{"formula": "bare, unpassivated (-111) surface of the monoclinic polymorph of HfO2", "case": "Cl atom (bonded to B, and to Hf of the surface; one of 2 alike) of intact adsorbed BCl3, coverage 0.76 × 10¹⁴ cm⁻²", "xc": "HSE06 ΔSCF on r2SCAN+rVV10 geometries", "remark": "not checked against measurements", "Cl 2p3/2 core-level shift (CLS) from the line of Cl bound to B in gas-phase BCl3 [eV]": -2.70}
{"formula": "m-ZrO2(-111) fluorinated to 18.0 F per nm²", "case": "reaction Zr* + 4 F* + 4 CH3OH(g) → Zr vacancy + Zr(OCH3)4(g) + 4 HF(g) at a top Zr atom (originally bonded to already come out onto the surface, 6.4 Å from its site, and has 6 F), after surface restructuring, in a cell of 1.33 nm²", "xc": "r2SCAN+rVV10", "remark": "this method missed its lab check on which materials etch; the surface has many rebuilt forms, and lower ones may exist; the surface is metastable, as it has a lower form", "total reaction energy per atom removed [eV]": 4.46}
{"formula": "MoSi2", "sg": "I4/mmm", "case": "free-standing 1.26 nm diameter [100] nanowire, 30 atoms per repeat, as Mo10Si20", "xc": "PBEsol on rescaled r2SCAN geometries", "remark": "not checked against measurements", "formation energy per atom relative to the parent bulk crystal at 0 K [eV atom⁻¹]": 0.697, "excess energy per unit nominal surface area at 0 K [J m-2]": 2.65}
{"formula": "bare (100) face of TiN", "case": "Si atom (bonded to 3 H and N; one of 2 alike) of intact adsorbed trisilylamine, coverage 0.86 × 10¹⁴ cm⁻²", "xc": "r2SCAN on r2SCAN+rVV10 geometries", "remark": "at best metastable, as a reacted form is lower", "ground-state Bader charge of Si [e]": 2.73, "Si Bader charge (core-hole state, incl. hole charge) [e]": 1.85, "Bader electron gain ΔN of the adsorbate in response to core ionization (overestimates the transferred charge)": 0.67}